Relaxed structures from a DFT study of B on Be's site next to Li on Be's site in BeO (P63mc)

They can include metastable forms and reference structures, such as a clean host or a free molecule. Learned potentials proposed many of the starting structures, and made any amorphous part.

A periodic cell (BBe148LiO150, charge +1, net moment 1 μB), relaxed in DD-r2SCAN (33.8% exact exchange):
300
Lattice="13.3467 0 0 -6.6734 11.5586 0 0 0 12.998" pbc="T T T"
Be 0.013 1.51 0.017
Be 2.65 1.525 0.012
Be 5.335 1.54 0.005
Be 8.005 1.542 0.003
Be 10.676 1.541 0.005
Be -1.359 3.867 0.014
Be 4.037 3.89 0.006
Be 9.339 3.852 0.001
Be -0.041 6.125 0.016
Be -2.687 6.165 0.006
Be 8.016 6.162 0.004
Be -4.002 8.476 0.002
Be -1.35 8.469 0.004
Be 6.693 8.473 0.003
Be -5.333 10.777 0.004
Be -2.675 10.789 0.002
Be -0.017 10.802 0.007
Be 2.671 10.801 0.01
Be 5.359 10.803 0.005
Be 1.231 8.529 0.06
Be 4.118 8.537 0.053
O 1.323 3.851 1.497
O 0 1.537 1.637
O 2.665 1.544 1.631
O 5.336 1.541 1.639
O 8.006 1.54 1.637
O 10.677 1.539 1.638
O -1.338 3.851 1.633
O 3.998 3.86 1.631
O 6.671 3.852 1.634
O 9.342 3.851 1.636
O -2.672 6.164 1.641
O -0.007 6.161 1.638
O 5.342 6.167 1.641
O 8.011 6.165 1.64
O -4.002 8.477 1.638
O -1.335 8.474 1.636
O 1.326 8.48 1.647
O 4.012 8.482 1.644
O 6.676 8.477 1.638
O -5.337 10.788 1.638
O -2.67 10.79 1.635
O -0.001 10.789 1.638
O 2.669 10.787 1.639
O 5.34 10.79 1.636
O 2.664 6.187 1.753
Be 2.692 3.076 2.149
Be 1.335 0.762 2.175
Be 4.008 0.768 2.17
Be 6.671 0.774 2.172
Be 9.339 0.773 2.172
Be 12.005 0.767 2.174
Be -0.026 3.068 2.157
Be 5.34 3.086 2.168
Be 8.004 3.083 2.168
Be 10.666 3.079 2.172
Be -1.345 5.396 2.178
Be 1.344 5.44 2.173
Be 3.995 5.416 2.181
Be 6.673 5.395 2.169
Be 9.338 5.393 2.172
Be -2.674 7.705 2.172
Be -0.01 7.704 2.183
Be 2.672 7.701 2.202
Be 5.349 7.698 2.18
Be 8.011 7.703 2.171
Be -4.003 10.015 2.171
Be -1.337 10.018 2.171
Be 1.332 10.028 2.184
Be 4.005 10.025 2.182
Be 6.676 10.015 2.172
O 1.334 0.77 3.801
O 4.001 0.773 3.801
O 6.671 0.772 3.804
O 9.341 0.772 3.804
O 12.012 0.772 3.803
O 0.005 3.086 3.778
O 2.657 3.09 3.776
O 5.335 3.083 3.801
O 8.006 3.082 3.803
O 10.677 3.082 3.802
O -1.339 5.393 3.804
O 1.322 5.38 3.801
O 4.012 5.392 3.821
O 6.674 5.394 3.806
O 9.342 5.393 3.806
O -2.67 7.705 3.805
O -0.001 7.703 3.809
O 2.668 7.723 3.83
O 5.339 7.707 3.81
O 8.009 7.706 3.805
O -4.004 10.018 3.804
O -1.336 10.017 3.803
O 1.332 10.021 3.81
O 4.005 10.022 3.809
O 6.674 10.019 3.804
Be 0 1.54 4.329
Be 2.667 1.543 4.327
Be 5.337 1.543 4.333
Be 8.005 1.543 4.335
Be 10.675 1.542 4.336
Be -1.338 3.854 4.33
Be 1.331 3.853 4.334
Be 4.005 3.857 4.331
Be 6.672 3.854 4.334
Be 9.339 3.853 4.335
Be -2.675 6.165 4.337
Be -0.006 6.161 4.338
Be 2.671 6.165 4.327
Be 5.342 6.163 4.341
Be 8.007 6.164 4.335
Be -4.005 8.476 4.336
Be -1.338 8.477 4.337
Be 1.332 8.481 4.347
Be 4.006 8.481 4.346
Be 6.675 8.476 4.336
Be -5.338 10.786 4.336
Be -2.671 10.789 4.335
Be -0.004 10.791 4.337
Be 2.668 10.792 4.339
Be 5.341 10.789 4.337
O 0 1.543 5.963
O 2.668 1.543 5.962
O 5.336 1.541 5.969
O 8.007 1.541 5.971
O 10.677 1.541 5.97
O -1.335 3.851 5.964
O 1.333 3.851 5.966
O 4 3.851 5.968
O 6.672 3.852 5.97
O 9.342 3.852 5.971
O -2.67 6.164 5.972
O -0.002 6.163 5.971
O 2.666 6.164 5.971
O 5.339 6.164 5.976
O 8.008 6.164 5.971
O -4.004 8.477 5.971
O -1.337 8.477 5.972
O 1.331 8.478 5.98
O 4.005 8.478 5.98
O 6.675 8.478 5.971
O -5.338 10.79 5.97
O -2.67 10.789 5.97
O -0.003 10.789 5.972
O 2.668 10.79 5.972
O 5.34 10.79 5.971
Be 1.335 0.771 6.494
Be 4.003 0.771 6.496
Be 6.671 0.772 6.499
Be 9.341 0.773 6.499
Be 12.011 0.772 6.496
Be -0.004 3.08 6.493
Be 2.67 3.08 6.493
Be 5.338 3.082 6.497
Be 8.006 3.082 6.5
Be 10.675 3.082 6.498
Be -1.338 5.392 6.498
Be 1.334 5.395 6.494
Be 4.003 5.393 6.497
Be 6.675 5.392 6.5
Be 9.341 5.393 6.499
Be -2.671 7.705 6.5
Be -0.005 7.705 6.498
Be 2.669 7.704 6.497
Be 5.343 7.705 6.498
Be 8.009 7.705 6.499
Be -4.004 10.017 6.499
Be -1.337 10.018 6.5
Be 1.332 10.022 6.498
Be 4.005 10.022 6.498
Be 6.675 10.018 6.499
O 1.334 0.772 8.136
O 4.001 0.771 8.137
O 6.671 0.771 8.136
O 9.342 0.771 8.137
O 12.013 0.772 8.136
O -0.004 3.079 8.13
O 2.668 3.079 8.129
O 5.337 3.082 8.136
O 8.007 3.082 8.138
O 10.678 3.082 8.138
O -1.335 5.39 8.138
O 1.335 5.394 8.138
O 3.999 5.393 8.143
O 6.675 5.392 8.135
O 9.343 5.392 8.137
O -2.669 7.705 8.138
O -0.004 7.703 8.136
O 2.669 7.701 8.148
O 5.343 7.707 8.132
O 8.009 7.706 8.137
O -4.004 10.018 8.137
O -1.336 10.017 8.139
O 1.333 10.02 8.135
O 4.005 10.022 8.135
O 6.674 10.019 8.137
Be 1.332 3.846 8.636
Be 1.323 8.482 8.641
Be 4.017 8.482 8.641
Be -0.001 1.539 8.657
Be 2.669 1.54 8.66
Be 5.337 1.541 8.662
Be 8.006 1.542 8.664
Be 10.676 1.541 8.662
Be 4.004 3.848 8.66
Be -1.338 3.85 8.66
Be 6.672 3.853 8.665
Be 9.341 3.852 8.664
Be -2.673 6.163 8.663
Be -0.005 6.162 8.66
Be 2.668 6.154 8.662
Be 5.345 6.165 8.659
Be 8.009 6.164 8.663
Be -4.004 8.476 8.664
Be -1.339 8.476 8.664
Be 6.679 8.476 8.662
Be -5.337 10.787 8.662
Be -2.671 10.788 8.664
Be -0.004 10.791 8.661
Be 2.669 10.791 8.659
Be 5.343 10.79 8.66
O 0.001 1.544 10.308
O 2.665 1.548 10.312
O 5.336 1.538 10.302
O 8.007 1.539 10.304
O 10.678 1.539 10.304
O -1.327 3.846 10.313
O 1.328 3.84 10.27
O 3.991 3.839 10.3
O 9.345 3.85 10.305
O 6.669 3.851 10.305
O -2.669 6.162 10.302
O -0.003 6.157 10.307
O 5.349 6.171 10.289
O 8.013 6.164 10.3
O -4.001 8.477 10.303
O -1.332 8.473 10.308
O 1.328 8.48 10.287
O 4.012 8.481 10.284
O 6.677 8.479 10.303
O -5.337 10.79 10.303
O -2.67 10.79 10.306
O -0.002 10.788 10.303
O 2.669 10.786 10.304
O 5.342 10.792 10.303
O 2.656 6.162 10.351
Be 2.672 7.718 10.69
Be 1.335 0.764 10.828
Be 4.004 0.772 10.829
Be 6.671 0.772 10.829
Be 9.34 0.773 10.829
Be 12.011 0.772 10.827
Be 0.008 3.078 10.794
Be 2.652 3.09 10.795
Be 5.336 3.076 10.831
Be 8.006 3.081 10.83
Be 10.675 3.078 10.829
Be -1.347 5.392 10.83
Be 1.306 5.354 10.816
Be 4.04 5.379 10.845
Be 6.681 5.394 10.832
Be 9.341 5.392 10.831
Be -2.672 7.703 10.829
Be -0.004 7.698 10.822
Be 5.351 7.702 10.823
Be 8.013 7.704 10.829
Be -4.002 10.016 10.83
Be -1.337 10.017 10.83
Be 1.329 10.027 10.816
Be 4.011 10.028 10.816
Be 6.678 10.016 10.829
O 4.132 5.34 12.42
O 2.675 7.962 12.396
O 1.334 0.764 12.472
O 3.987 0.788 12.471
O 6.67 0.767 12.469
O 9.345 0.769 12.47
O 12.023 0.784 12.47
O 0.084 3.098 12.508
O 2.541 3.148 12.499
O 5.327 3.062 12.469
O 8.01 3.076 12.468
O 10.693 3.077 12.47
O 1.2 5.19 12.461
O -1.364 5.386 12.473
O 6.704 5.392 12.468
O 9.345 5.39 12.469
O -2.668 7.703 12.469
O 0.016 7.673 12.473
O 5.346 7.71 12.469
O 8.015 7.706 12.469
O -4.002 10.017 12.469
O -1.334 10.013 12.471
O 1.332 10.016 12.468
O 4.012 10.029 12.467
O 6.676 10.019 12.471
B 1.298 3.841 12.986
Be 6.675 3.852 12.995
Li 2.659 6.069 12.992
Be 5.36 6.145 12.996

A periodic cell (BBe148LiO150), relaxed in DD-r2SCAN (33.8% exact exchange):
300
Lattice="13.3467 0 0 -6.6734 11.5586 0 0 0 12.998" pbc="T T T"
Be 0.012 1.511 0.016
Be 2.649 1.526 0.012
Be 5.337 1.539 0.005
Be 8.005 1.541 0
Be 10.677 1.54 0.003
Be -1.353 3.872 0.012
Be 4.035 3.893 0.007
Be 9.341 3.855 -0.001
Be -0.02 6.139 0.009
Be -2.68 6.169 0.003
Be 8.013 6.165 0.001
Be -4.003 8.475 0.001
Be -5.338 10.774 0.002
Be -2.671 10.787 0
Be -0.003 10.795 0.002
Be 5.342 10.793 0.001
O 1.324 3.844 1.501
O 0 1.537 1.638
O 2.665 1.541 1.633
O 5.336 1.539 1.641
O 8.006 1.542 1.638
O 10.678 1.542 1.638
O -1.336 3.852 1.634
O 4.001 3.851 1.635
O 6.671 3.852 1.635
O 9.343 3.852 1.636
O -2.67 6.165 1.64
O -0.003 6.16 1.637
O 5.341 6.165 1.64
O 8.011 6.165 1.64
O -4.002 8.477 1.638
O -1.334 8.475 1.636
O 1.332 8.481 1.641
O 4.005 8.481 1.64
O 6.675 8.477 1.638
O -5.338 10.787 1.638
O -2.671 10.789 1.636
O -0.004 10.791 1.641
O 2.669 10.791 1.637
O 5.342 10.792 1.639
O 2.667 6.165 1.777
Be 2.692 3.076 2.148
Be 1.334 0.761 2.174
Be 4.009 0.766 2.168
Be 6.673 0.769 2.169
Be 9.339 0.767 2.167
Be 12.005 0.763 2.171
Be -0.023 3.069 2.155
Be 5.34 3.084 2.167
Be 8.004 3.082 2.165
Be 10.668 3.079 2.169
Be -1.338 5.401 2.173
Be 1.35 5.438 2.171
Be 3.992 5.413 2.179
Be 6.668 5.398 2.165
Be 9.339 5.395 2.169
Be -2.668 7.707 2.167
Be 0.007 7.712 2.164
Be 2.672 7.695 2.175
Be 5.332 7.704 2.162
Be 8.006 7.706 2.166
Be -4.003 10.014 2.168
Be -1.333 10.017 2.166
Be 1.335 10.015 2.166
Be 4.002 10.012 2.165
Be 6.671 10.013 2.167
O 1.334 0.769 3.802
O 4.001 0.772 3.802
O 6.672 0.772 3.805
O 9.342 0.773 3.804
O 12.012 0.773 3.804
O 0.005 3.084 3.78
O 2.658 3.088 3.778
O 5.337 3.08 3.803
O 8.007 3.083 3.803
O 10.678 3.082 3.802
O -1.339 5.393 3.804
O 1.318 5.376 3.807
O 4.017 5.387 3.827
O 6.676 5.393 3.806
O 9.343 5.393 3.805
O -2.67 7.706 3.804
O 0 7.703 3.805
O 2.668 7.721 3.829
O 5.338 7.706 3.807
O 8.009 7.706 3.804
O -4.004 10.018 3.804
O -1.336 10.017 3.803
O 1.332 10.021 3.806
O 4.005 10.022 3.806
O 6.674 10.018 3.804
Be -0.001 1.539 4.328
Be 2.667 1.542 4.327
Be 5.339 1.542 4.333
Be 8.007 1.542 4.333
Be 10.675 1.54 4.334
Be -1.337 3.855 4.329
Be 1.331 3.854 4.336
Be 4.006 3.857 4.333
Be 6.672 3.855 4.333
Be 9.34 3.853 4.334
Be -2.673 6.166 4.335
Be -0.003 6.163 4.335
Be 2.671 6.166 4.32
Be 5.34 6.165 4.339
Be 8.007 6.165 4.333
Be -4.005 8.475 4.333
Be -1.333 8.475 4.333
Be 1.336 8.479 4.339
Be 4.003 8.478 4.338
Be 6.671 8.474 4.332
Be -5.34 10.784 4.334
Be -2.67 10.787 4.333
Be 0 10.788 4.333
Be 2.669 10.787 4.333
Be 5.337 10.786 4.333
O 0 1.543 5.964
O 2.668 1.542 5.963
O 5.337 1.541 5.97
O 8.007 1.542 5.97
O 10.677 1.542 5.97
O 1.333 3.849 5.968
O 4.001 3.849 5.97
O -1.334 3.851 5.964
O 6.672 3.852 5.97
O 9.343 3.852 5.97
O -2.669 6.164 5.971
O -0.002 6.164 5.971
O 2.666 6.163 5.969
O 5.34 6.165 5.976
O 8.009 6.165 5.97
O -4.004 8.477 5.97
O -1.336 8.477 5.97
O 1.331 8.478 5.977
O 4.005 8.478 5.977
O 6.675 8.478 5.97
O -5.338 10.789 5.97
O -2.67 10.789 5.97
O -0.002 10.789 5.97
O 2.669 10.79 5.97
O 5.339 10.79 5.97
Be 1.335 0.771 6.495
Be 4.003 0.771 6.497
Be 6.672 0.77 6.499
Be 9.341 0.77 6.5
Be 12.011 0.77 6.497
Be -0.002 3.081 6.495
Be 2.67 3.081 6.495
Be 5.338 3.082 6.499
Be 8.006 3.082 6.5
Be 10.676 3.082 6.498
Be -1.335 5.394 6.499
Be 1.337 5.398 6.497
Be 4.001 5.396 6.5
Be 6.673 5.394 6.501
Be 9.342 5.394 6.5
Be -2.669 7.706 6.5
Be -0.001 7.706 6.501
Be 2.669 7.704 6.501
Be 5.339 7.707 6.501
Be 8.007 7.706 6.499
Be -4.004 10.017 6.499
Be -1.335 10.017 6.5
Be 1.334 10.018 6.501
Be 4.003 10.018 6.501
Be 6.673 10.016 6.499
O 1.334 0.772 8.136
O 4.001 0.771 8.136
O 6.672 0.772 8.135
O 9.342 0.773 8.137
O 12.013 0.773 8.136
O -0.004 3.08 8.131
O 2.668 3.078 8.129
O 5.338 3.082 8.136
O 8.008 3.083 8.138
O 10.678 3.083 8.138
O -1.334 5.391 8.138
O 1.335 5.394 8.137
O 4 5.393 8.141
O 6.676 5.392 8.135
O 9.344 5.393 8.136
O -2.669 7.705 8.137
O -0.003 7.703 8.137
O 2.669 7.702 8.141
O 5.342 7.707 8.133
O 8.009 7.706 8.136
O -4.004 10.018 8.137
O -1.336 10.017 8.137
O 1.334 10.021 8.135
O 4.004 10.022 8.135
O 6.674 10.019 8.136
Be 1.334 3.852 8.641
Be -0.001 1.539 8.66
Be 2.669 1.541 8.662
Be 5.338 1.542 8.665
Be 8.007 1.541 8.666
Be 10.676 1.54 8.664
Be -1.336 3.852 8.663
Be 4.003 3.852 8.663
Be 6.672 3.854 8.667
Be 9.341 3.853 8.666
Be -2.67 6.165 8.665
Be 0.001 6.165 8.666
Be 2.67 6.166 8.687
Be 5.34 6.167 8.665
Be 8.008 6.165 8.666
Be -4.004 8.475 8.666
Be -1.334 8.475 8.668
Be 1.334 8.478 8.666
Be 4.006 8.477 8.666
Be 6.673 8.475 8.666
Be -5.339 10.786 8.664
Be -2.669 10.787 8.666
Be 0 10.788 8.666
Be 2.669 10.787 8.667
Be 5.338 10.787 8.665
O 0.002 1.546 10.308
O 2.664 1.547 10.312
O 5.335 1.539 10.301
O 8.006 1.541 10.303
O 10.679 1.542 10.303
O -1.326 3.847 10.313
O 1.329 3.84 10.271
O 3.992 3.835 10.299
O 6.669 3.851 10.305
O 9.346 3.851 10.305
O -2.668 6.163 10.302
O 0.001 6.157 10.307
O 2.659 6.157 10.338
O 5.349 6.169 10.288
O 8.013 6.165 10.3
O -4.002 8.477 10.303
O -1.334 8.475 10.306
O 1.323 8.484 10.289
O 4.014 8.485 10.288
O 6.678 8.48 10.301
O -5.337 10.79 10.302
O -2.671 10.791 10.305
O -0.005 10.792 10.3
O 2.669 10.791 10.303
O 5.344 10.795 10.301
Be 1.334 0.764 10.829
Be 4.004 0.773 10.83
Be 6.671 0.77 10.832
Be 9.34 0.769 10.832
Be 12.011 0.77 10.83
Be 0.012 3.082 10.798
Be 2.653 3.092 10.798
Be 5.333 3.079 10.833
Be 8.005 3.082 10.832
Be 10.677 3.079 10.83
Be -1.338 5.397 10.833
Be 1.326 5.366 10.825
Be 6.674 5.398 10.835
Be 9.342 5.395 10.832
Be -2.668 7.706 10.832
Be 0.008 7.704 10.832
Be 5.336 7.706 10.831
Be 8.008 7.706 10.832
Be -4.003 10.016 10.831
Be -1.333 10.017 10.832
Be 1.331 10.019 10.835
Be 4.006 10.019 10.834
Be 6.673 10.016 10.831
Be 4.025 5.389 10.853
Be 2.67 7.733 10.853
O 4.134 5.323 12.422
O 2.667 7.859 12.421
O 1.334 0.764 12.472
O 3.986 0.788 12.471
O 6.666 0.775 12.47
O 9.345 0.78 12.469
O 12.026 0.791 12.47
O 0.085 3.1 12.508
O 2.542 3.142 12.5
O 5.328 3.058 12.471
O 8.011 3.08 12.469
O 10.695 3.082 12.47
O 1.212 5.189 12.466
O -1.358 5.389 12.473
O 6.705 5.393 12.468
O 9.347 5.393 12.47
O -2.667 7.705 12.47
O 0.013 7.679 12.469
O 5.341 7.709 12.464
O 8.012 7.708 12.469
O -4.003 10.018 12.469
O -1.338 10.018 12.469
O 1.317 10.047 12.469
O 6.677 10.021 12.469
O 4.021 10.053 12.468
B 1.304 3.85 12.986
Be 6.672 3.855 12.993
Li 2.677 6.172 12.978
Be 5.344 6.154 12.988
Be -1.325 8.469 12.996
Be 1.356 8.492 12.991
Be 3.989 8.489 12.987
Be 6.667 8.472 12.996
Be 2.669 10.791 12.994

A periodic cell (BBe148LiO150, charge -2), relaxed in DD-r2SCAN (33.8% exact exchange):
300
Lattice="13.3467 0 0 -6.6734 11.5586 0 0 0 12.998" pbc="T T T"
Be 5.292 1.545 0
Be 8.006 1.545 0
Be 10.717 1.54 0
Be 6.663 3.849 0
Be 4 3.914 0.016
Be 5.334 6.178 -0.001
Be 8.007 6.158 0
Be -3.999 8.465 0.002
Be 6.667 8.466 0.002
Be -5.343 10.722 0.001
Be -2.68 10.818 0.001
Be 0.301 1.629 0.13
Be 2.353 1.608 0.172
B 1.332 3.137 0.235
O 1.199 3.889 1.505
O 5.341 1.536 1.643
O 8.009 1.539 1.64
O 10.668 1.535 1.648
O -1.358 3.848 1.639
O 9.345 3.849 1.638
O 4.127 3.929 1.588
O 6.703 3.851 1.636
O -2.674 6.162 1.637
O -0.019 6.188 1.625
O 2.673 6.169 1.62
O 5.357 6.19 1.637
O 8.013 6.159 1.638
O -4.004 8.456 1.642
O -1.335 8.47 1.639
O 1.335 8.481 1.632
O 4.004 8.477 1.639
O 6.671 8.462 1.642
O -5.36 10.727 1.65
O -2.647 10.734 1.645
O 0.003 10.786 1.639
O 2.668 10.788 1.639
O 5.329 10.77 1.648
O 2.685 1.316 1.685
O -0.037 1.488 1.735
Be 5.33 3.095 2.149
Be 1.323 5.379 2.063
Be 4.014 5.385 2.144
Be 1.344 0.724 2.214
Be 4.008 0.725 2.171
Be 11.996 0.748 2.182
Be 6.664 0.775 2.162
Be 9.34 0.77 2.164
Li 2.677 3.043 2.167
Be -0.015 3.062 2.176
Be 8.011 3.081 2.164
Be 10.676 3.075 2.162
Be -1.329 5.391 2.151
Be 6.671 5.39 2.158
Be 9.345 5.389 2.162
Be -2.667 7.7 2.163
Be 0 7.703 2.153
Be 2.667 7.694 2.15
Be 5.338 7.704 2.166
Be 8.007 7.698 2.165
Be -4.002 10.006 2.164
Be -1.329 10.002 2.165
Be 1.334 10.017 2.16
Be 4.001 10.011 2.164
Be 6.664 10 2.171
O 4.02 0.751 3.832
O 6.676 0.767 3.808
O 9.338 0.767 3.809
O 11.994 0.756 3.832
O -0.003 3.079 3.815
O 5.341 3.078 3.809
O 8.01 3.079 3.807
O 10.675 3.077 3.809
O -1.337 5.389 3.798
O 1.332 5.375 3.766
O 4.006 5.392 3.802
O 6.673 5.39 3.803
O 9.342 5.389 3.804
O -2.668 7.7 3.805
O 0.002 7.702 3.8
O 2.666 7.701 3.797
O 5.336 7.703 3.808
O 8.007 7.699 3.807
O -4.003 10.006 3.813
O -1.328 10.007 3.811
O 1.335 10.015 3.804
O 3.997 10.011 3.809
O 6.666 10.005 3.818
O 1.328 0.745 3.851
O 2.669 3.072 3.961
Be 0 1.532 4.336
Be 2.674 1.545 4.348
Be 5.333 1.54 4.332
Be 8.004 1.538 4.332
Be 10.673 1.536 4.339
Be -1.33 3.848 4.329
Be 1.352 3.839 4.339
Be 3.987 3.838 4.339
Be 6.665 3.846 4.328
Be 9.343 3.848 4.331
Be 0.012 6.15 4.306
Be 2.662 6.145 4.303
Be -2.666 6.159 4.326
Be 5.33 6.156 4.325
Be 8.005 6.158 4.329
Be -4.003 8.471 4.331
Be -1.33 8.47 4.329
Be 1.335 8.47 4.323
Be 3.998 8.468 4.328
Be 6.669 8.469 4.334
Be -5.34 10.777 4.348
Be -2.666 10.784 4.339
Be -0.001 10.786 4.331
Be 2.667 10.785 4.332
Be 5.333 10.78 4.341
O -0.004 1.539 5.982
O 2.67 1.521 6.006
O 5.34 1.541 5.98
O 8.007 1.541 5.974
O 10.673 1.541 5.978
O -1.341 3.852 5.97
O 1.319 3.862 5.994
O 4.019 3.86 5.996
O 6.677 3.852 5.972
O 9.342 3.852 5.971
O -2.671 6.163 5.966
O -0.001 6.166 5.956
O 2.666 6.163 5.957
O 5.34 6.165 5.968
O 8.008 6.161 5.969
O -4.004 8.469 5.971
O -1.335 8.474 5.969
O 1.334 8.478 5.964
O 4.002 8.475 5.968
O 6.673 8.47 5.972
O -5.341 10.775 5.986
O -2.668 10.779 5.98
O 0 10.788 5.973
O 2.668 10.788 5.973
O 5.336 10.783 5.979
Be 1.336 0.767 6.511
Be 4.002 0.768 6.512
Be 6.67 0.772 6.503
Be 9.341 0.771 6.504
Be 12.013 0.771 6.505
Be -0.001 3.084 6.505
Be 2.669 3.081 6.489
Be 5.338 3.084 6.506
Be 8.006 3.082 6.5
Be 10.677 3.082 6.501
Be -1.332 5.394 6.49
Be 1.332 5.396 6.496
Be 4.002 5.393 6.496
Be 6.671 5.392 6.496
Be 9.343 5.392 6.497
Be -2.668 7.703 6.496
Be 0.001 7.704 6.49
Be 2.667 7.702 6.49
Be 5.336 7.702 6.496
Be 8.008 7.702 6.498
Be -4.002 10.013 6.503
Be -1.335 10.016 6.502
Be 1.333 10.017 6.499
Be 4.002 10.016 6.502
Be 6.671 10.012 6.504
O 1.331 0.769 8.146
O 4.004 0.772 8.148
O 6.674 0.773 8.139
O 9.342 0.774 8.14
O 12.011 0.773 8.14
O -0.005 3.087 8.137
O 2.669 3.088 8.135
O 5.342 3.084 8.142
O 8.009 3.084 8.137
O 10.675 3.085 8.135
O -1.337 5.399 8.124
O 1.333 5.411 8.125
O 4.005 5.403 8.13
O 6.674 5.395 8.133
O 9.342 5.395 8.133
O -2.669 7.706 8.131
O -0.001 7.716 8.125
O 2.669 7.717 8.124
O 5.337 7.708 8.131
O 8.008 7.704 8.134
O -4.001 10.013 8.134
O -1.335 10.022 8.137
O 1.334 10.024 8.135
O 4.003 10.023 8.137
O 6.668 10.013 8.134
Be 0.001 1.548 8.68
Be 5.334 1.544 8.679
Be 8.007 1.543 8.672
Be 10.682 1.544 8.676
Be 2.666 1.553 8.683
Be -1.334 3.859 8.665
Be 1.336 3.869 8.662
Be 3.999 3.859 8.666
Be 6.671 3.854 8.67
Be 9.344 3.853 8.669
Be -2.668 6.166 8.664
Be -0.001 6.174 8.662
Be 2.669 6.175 8.663
Be 5.336 6.167 8.664
Be 8.007 6.164 8.666
Be -4.004 8.476 8.667
Be -1.335 8.482 8.666
Be 1.334 8.481 8.664
Be 4.003 8.482 8.665
Be 6.672 8.476 8.666
Be -5.339 10.783 8.662
Be -2.673 10.794 8.677
Be -0.002 10.793 8.671
Be 2.67 10.793 8.671
Be 5.34 10.794 8.675
O 5.337 1.549 10.302
O 8.008 1.546 10.303
O 10.681 1.55 10.305
O 0.005 1.557 10.303
O 2.659 1.563 10.312
O -1.341 3.868 10.289
O 1.333 3.888 10.273
O 4.005 3.869 10.294
O 6.676 3.858 10.3
O 9.343 3.856 10.301
O -2.676 6.17 10.295
O -0.02 6.19 10.275
O 2.685 6.192 10.274
O 5.348 6.173 10.292
O 8.009 6.164 10.299
O -4.006 8.47 10.298
O -1.343 8.489 10.295
O 1.333 8.49 10.295
O 4.011 8.49 10.295
O 6.675 8.471 10.296
O -5.339 10.763 10.275
O -2.678 10.792 10.302
O -0.003 10.797 10.302
O 2.671 10.797 10.303
O 5.345 10.795 10.303
Be 1.334 0.746 10.825
Be 6.664 0.782 10.843
Be 9.349 0.781 10.841
Be 0.019 3.121 10.819
Be 2.647 3.132 10.843
Be 5.328 3.088 10.838
Be 8.007 3.086 10.836
Be 10.688 3.088 10.838
Be -1.329 5.408 10.831
Be 3.999 5.412 10.829
Be 6.67 5.396 10.834
Be 9.345 5.396 10.833
Be -2.669 7.71 10.831
Be -0.005 7.718 10.834
Be 2.672 7.718 10.835
Be 5.338 7.71 10.831
Be 8.008 7.704 10.833
Be -4.005 10.015 10.837
Be -1.344 10.03 10.839
Be 1.333 10.028 10.835
Be 4.012 10.03 10.839
Be 6.674 10.015 10.835
Be 3.985 0.789 10.877
Be 12.032 0.788 10.877
Be 1.334 5.434 10.864
O 1.322 0.599 12.398
O 0.011 3.196 12.417
O 4.02 5.447 12.445
O 1.332 5.608 12.395
O 4.02 0.762 12.463
O 6.676 0.782 12.471
O 9.344 0.783 12.471
O 12.005 0.768 12.476
O 5.333 3.093 12.454
O 8.012 3.087 12.467
O 10.691 3.095 12.467
O 2.642 3.243 12.451
O -1.346 5.425 12.46
O 6.675 5.397 12.467
O 9.343 5.395 12.467
O -2.672 7.706 12.466
O 5.342 7.714 12.463
O 8.008 7.695 12.469
O -0.021 7.763 12.459
O 2.689 7.765 12.46
O -3.996 9.981 12.469
O -1.337 10.028 12.466
O 1.335 10.04 12.466
O 4.007 10.033 12.469
O 6.659 9.98 12.466
Be 9.352 3.85 12.996
Be -1.311 3.89 12.995
Be -2.665 6.171 12.995
Be 0.027 6.187 12.967
Be 2.644 6.183 12.963
Be -1.339 8.495 12.995
Be 1.334 8.49 12.985
Be 4.009 8.495 12.995
Be -0.008 10.802 12.995
Be 2.675 10.801 12.995
Be 5.35 10.817 12.996
